Calculated properties

formula; space group; case; theory; remark; result
zinc blende SiGe; F-43m, cubic; interstitial Sb atom, ordered alloy, at the energy minimum of the migration path; DFT-PBEsol; "a rival form or path lies close; not checked against measurements"; "ΔV_rel (q = -1, E_F = E_V) 24.0 Å³; defect relaxation volume in charge state -1 at E_F = E_CBM 27.1 Å³"
CH3C(CH3)CHC(CH3)CH3 adsorbed on Ru(10-11); -; -; r2SCAN+rVV10//rev-vdW-DF2; the same calculation in rev-vdW-DF2 missed its lab check; formation energy ΔE_f with respect to gaseous CH4 and H2 3.99 eV
gaseous RuI2(CO)2; -; name: dicarbonyldiiodoruthenium; binary-encounter-Bethe (BEB) theory on Hartree-Fock orbitals with an ωB97M-V threshold; "not checked against measurements; Hartree-Fock's electronic state may differ from DFT's"; "total cross section for ionization by electron impact at 70 eV 19.4 Å²; total cross section for ionization by electron impact at 100 eV 18.5 Å²; total cross section for ionization by electron impact at 200 eV 14.5 Å²; total cross section for ionization by electron impact at 500 eV 8.50 Å²; total cross section for ionization by electron impact at 1000 eV 5.16 Å²"
beta-Si3N4; -; Zr replacing Si, neutral, defect concentration 1 × 10²⁰ cm⁻³; PBEsol (partly with r2SCAN force constants) + T-matrix and Boltzmann transport; "the same calculation in r2SCAN missed its lab check; may not be converged in the phonon mesh; this method makes the pure crystal's conductivity far too high"; "300 K lattice thermal conductivity k_⊥c 44.9 W/(m K); c-axis lattice thermal conductivity κ_L at 300 K 82.4 W/(m K)"
Ti at the Σ11 (113)[1-10] symmetric tilt grain boundary of fcc Rh; -; Γ = 1/0.84 atoms/nm²; DFT-PBEsol; only its sign in r2SCAN was checked against measurements; effect of solute on work of separation, per solute atom, Rice-Wang (positive = cohesion-enhancing, negative = embrittling), without solute rearrangement to other surface sites 0.06 eV
bare (-111) surface of monoclinic HfO2; -; adsorbed product of the step MoF6 → MoF5* + F*, coverage 0.76 × 10¹⁴ cm⁻²; r2SCAN on r2SCAN+rVV10 geometries; the product may have lower forms; change in vacuum level on adsorption (after minus before) 0.76 eV
initially bare bixbyite Y2O3(111), after adsorbing 6.2 HF per nm²; -; 1.94 nm² cell; r2SCAN+rVV10; a rebuilt layer, which a real surface needn't reach; "mean Bader charge before the modification, lifted surface O bonded to 2 H of the added atoms -1.46 e; mean Bader charge after the modification, lifted surface O bonded to 2 H of the added atoms -1.25 e; O–Y bond length before modification, averaged over the intact back bonds of raised surface O bonded to 2 added H 2.176 angstrom; mean d(O–Y) of intact back bonds after modification (lifted surface O bearing 2 added H) 2.487 angstrom"
F-43m InAs host with thallium incorporated at 3.12% of the indium lattice positions (5.6×10²⁰ cm⁻³); -; non-SOC calculation, ordered array of charge-neutral dopants, undoped r2SCAN+rVV10 cell parameters; TASK on r2SCAN geometries; not checked against measurements; "E_V(doped) − E_V(undoped) with the host cores aligned 0.015 eV; unfolded weight at the valence band edge E_v 100 %; Tl share of the VB edge 1.0 %; energy shift of the bottom of the conduction band on doping, with the cores of the host atoms lined up -0.059 eV; unfolded spectral weight of the conduction band minimum 98 %; atom-projected weight of Tl at the conduction band edge E_C 3.8 %"
a-InGaZnO4; -; "O atom (bonded to 1 In, 2 Ga and 1 Zn; 2.61 Å from the defect) at an O vacancy holding one H (charge -1; as H on metal; the missing O was bonded to 3 In and 1 Zn; nearest metals Zn at 1.7 Å, In at 2.0 Å, In at 2.3 Å, In at 2.3 Å and Zn at 3.0 Å)"; DFT (r2SCAN); "not checked against measurements; a learned potential made the glass; it may ionize in a larger cell; metals trap two of the electrons, and in HSE06 such forms are almost never as stable as charge +1; without the cell's charged background, about 0.2 eV higher per unit of positive charge; with the core hole its sign may differ"; "O 1s BE shift (initial state only) vs. mean O BE of the defect-free film 0.53 eV; O 1s BE shift (initial state only, same atom, defective minus pristine) 0.08 eV"
3C-SiC; F-43m; F on C's site, in its lowest form at each charge; hybrid DFT (HSE06); "it may have changed its form; a charge isn't stable at this strain; not checked against measurements"; "thermodynamic transition level +2/+1 above the valence band edge for -2% biaxial strain on (001), in the most stable defect orientation 0.803 eV; ε(+2/+1) − E_VBM for the lowest-energy orientation under [110] uniaxial stress at -1% strain 1.005 eV"
180° wall between polar domains on the (31-40) plane of wurtzite BN; -; IDB* with kinks 3.5 u.c. apart, migration step = shift of the existing kinks, -2% biaxial strain ⊥ c; r2SCAN+rVV10; -; "average length of the bonds formed by B within a ferroelectric domain 1.544 angstrom; mean bond distance around B atoms at the domain wall 1.537 angstrom; mean B bond length at the transition state for domain-wall motion 1.534 angstrom"
a parallel bilayer of InSe sliding from AbbA BccB to AbbA CaaC stacking; -; at +1% biaxial strain, sites lettered from the bottom, anions in capitals; optB86b-vdW; "not checked against measurements; sensitive to the choice of valence shells"; "interlayer cohesive energy 18.83 meV/Å^2; interlayer slip barrier 21.47 meV per unit cell; E_barrier/A for interlayer sliding 1.503 meV/Å^2; max. interlayer shear stress 323 MPa"
Σ5 (210) symmetric tilt grain boundary about the [001] axis in L12 Al3Sc, with Si substituting for Sc; -; number of solute atoms per unit GB area = 0.89 nm⁻²; RPBE; not checked against measurements; minimum E_seg with respect to an equivalent bulk Al3Sc site (negative if bound) -1.05 eV
F-43m SiGe with [Bi_Ge] = 1.5×10²¹ cm⁻³ (6.25% of Ge sites); -; ordered-alloy model without spin-orbit coupling, periodic arrangement of neutral dopant atoms, undoped bulk r2SCAN cell dimensions; LAK on r2SCAN geometries; not checked against measurements; free electrons per dopant 1
the gas-phase dissociative electron attachment e⁻ + ZrCp(NH2)2 → ZrCp(NH2)⁻ + NH2; -; -; B2GP-PLYP-D3(BJ)//ωB97X-D3(BJ); "not checked against measurements; a ground state's spin is unsure; spin-contaminated"; thermodynamic threshold energy at 0 K 4.14 eV
Hf0.5Zr0.5O2 (polar orthorhombic Pca2₁) doped with Mn on 6.25% of the cation sublattice and charge-balanced by vacancies on 3.12% of O sites; -; zero stress, single Hf15Zr15Mn2O62 SQS, homogeneous polarization switching via Pbcm, O ions crossing the cation planes; DFT-PBEsol; "the same calculation in r2SCAN+rVV10 missed its lab check; real films switch at far lower fields"; "E_c,int from the path's maximum slope, forward direction 16.2 MV/cm; intrinsic switching field from the maximum slope of the energy path, backward 16.3 MV/cm"
the gas-phase reaction SiF3(NHEt) → SiF3 + NHEt; -; -; CCSD(T)//PBE0-D3(BJ); not checked against measurements; bond dissociation enthalpy at 298 K 472.4 kJ/mol
clean Ni(111) surface with adsorbed ethanol; -; non-dissociative adsorption, θ = 1.20 nm⁻²; rev-vdW-DF2; -; d_min(O_ads-Ni_surf) 2.11 angstrom
bcc Mo(110)/fcc Al(111) interface; -; listed from the bottom up, strained by up to 1.7%, each crystal's close-packed rows turned from the last one's by 12°; DFT (r2SCAN); "this method missed its lab check; an idealized interface"; Mo/Al work of adhesion, Mo lower and Al upper 3.89 J/m2
α-quartz SiO2; -; interstitial Na atom, charge +1, atom: O with 2 Si at 1.63 to 1.64 Å and 1 Na at 2.17 Å, 2.2 Å from the defect; r2SCAN ΔSCF; such values missed their lab check; "O 1s core-electron binding energy shift (ΔCEBE) relative to the pristine lattice 1.28 eV; initial-state O 1s binding-energy shift with respect to the pristine crystal 1.31 eV; screening contribution to the O 1s binding-energy shift with respect to the pristine crystal -0.03 eV"
bare (110)-oriented molybdenum surface; -; Si atom (bonded to 4 Mo of the surface) of reacted SiH2I2 (split into Si (on Mo), 2 × H (on Mo) and 2 × I (on Mo)), coverage 0.89 × 10¹⁴ cm⁻²; r2SCAN ΔSCF on r2SCAN+rVV10 geometries; "its lab check passed, but had no case like this; other products may be lower"; Si 2p3/2 core-level binding energy relative to E_F (calibrated against one experimental peak) 98.12 eV
gas-phase dissociation TiCl3(O2CH)⁺ (rearranged) → TiCl3 + O2CH⁺ (rearranged); -; -; ωB97M-V//ωB97X-D3(BJ); not checked against measurements; 0 K dissociation energy 0.65 eV
amorphous Ga-Zn-O (Ga:Zn = 1:5) containing one interstitial N2 molecule; -; site beside a cavity, molecular N2 when q = 0, metal-bonded through only one N, N–Zn bond length 2.43 Å, n-type limit with E_F at the CBM, vs. N2 gas; DD-PBE0; "a learned potential made the glass; not checked against measurements; without dispersion; one site in one model"; E_form, charge state 0 1.41 eV
W; Im-3m, cubic; bound vacancy–phosphorus pair, equilibrated vacancies, P_P2 = 1 bar, provided no compound phase forms; RPBE on rescaled r2SCAN geometries; not checked against measurements; "log₁₀ c_eq (dissolved P atoms per host atom, T = 100 °C) -12.9; log₁₀ c_eq (dissolved P atoms per host atom, T = 400 °C) -8.8; log₁₀ c_eq (dissolved P atoms per host atom, T = 800 °C) -6.8"